At the PET-OMat-S+D3(BJ) (machine-learned potential) level, Cs₂CaO₂ (P-3m1, trigonal) shows a lowest optical phonon at the zone centre (negative if imaginary) of 59.89 cm⁻¹.
At the GGA-PBEsol level, LiLu2NbO6 (R3) (on the lattice of LiSc2NbO6) shows a lowest optical phonon at the zone centre (negative if imaginary) of 117.8 cm⁻¹, a mean electronic relative permittivity of 4.629, a long-wavelength refractive index (mean over directions) of 2.151 and a birefringence (extraordinary less ordinary index) of -0.045.
According to r²SCAN, Ca₂AuGa₃ (Cm, monoclinic) (uniaxially strained by -1.6% along [001]) has a lowest optical phonon at the zone centre (negative if imaginary) of 69.25 cm⁻¹.
At the r²SCAN level, AgZn₂InSe₄ (I-42m, tetragonal) shows a lowest optical phonon at the zone centre (negative if imaginary) of 45.05 cm⁻¹.
At the GFN1-xTB (tight binding) level, α-titanium (-2.4% biaxial strain parallel to (10-10)) shows a lowest optical phonon at the zone centre (negative if imaginary) of 155.8 cm⁻¹.
At the r²SCAN level, Au₂MgSiO₄ (C2/m, monoclinic) shows a lowest optical phonon at the zone centre (negative if imaginary) of 75.73 cm⁻¹.
According to HSE, Ta₃Mo₃Pt₂ (R32, rhombohedral) has a lowest optical phonon at the zone centre (negative if imaginary) of 79.82 cm⁻¹.
According to r²SCAN, In₅Ga₂Sb₇ (I-4m2, tetragonal) has a lowest optical phonon at the zone centre (negative if imaginary) of 29.47 cm⁻¹.
According to r²SCAN, Sc₂Cd (Cmcm, orthorhombic) (at the lattice parameters of Sc₂Zn) has a lowest optical phonon at the zone centre (negative if imaginary) of 36.34 cm⁻¹.
At the GGA-PBEsol level, InGa₆P₇ (Imm2, orthorhombic) ((001)-plane biaxial strain: +2.4%, cell clamped out of plane) shows a lowest optical phonon at the zone centre (negative if imaginary) of 59.28 cm⁻¹.
According to r²SCAN, InAl₆N₇ (R3m, rhombohedral) (uniaxially strained by -0.5% along [0001]) has a lowest optical phonon at the zone centre (negative if imaginary) of 68.81 cm⁻¹, a mean electronic relative permittivity of 4.642 and a long-wavelength refractive index (mean over directions) of 2.155.
According to r²SCAN, Hf₂TaCu (P4/mmm, tetragonal) has a lowest optical phonon at the zone centre (negative if imaginary) of 86.34 cm⁻¹.